At the PBE0-D3(BJ)//ωB97X-D3(BJ) level, the gas-phase dissociative electron attachment e⁻ + AlF2Cl → AlF2 + Cl⁻ (remark: not checked against measurements) shows an E<sub>th</sub> (thermochemical, 0 K) of 1.32 eV.
According to ωB97M-V//ωB97X-D3(BJ), dissociative ionization of gaseous AlFCl into AlCl + F⁺ + 2 e⁻ by electron impact (remark: not checked against measurements) has an E<sub>th</sub> (thermochemical, 0 K) of 21.86 eV.
At the B2GP-PLYP-D3(BJ)//ωB97X-D3(BJ) level, the gas-phase dissociative electron attachment e⁻ + SeF2 → SeF⁻ + F (remark: not checked against measurements) shows an E<sub>th</sub> (thermochemical, 0 K) of 1.29 eV.
According to CCSD(T)//ωB97X-D3(BJ), the gas-phase dissociative electron attachment e⁻ + GaHMeCl → GaHMe + Cl⁻ (remark: not checked against measurements) has an E<sub>th</sub> (thermochemical, 0 K) of 1.13 eV.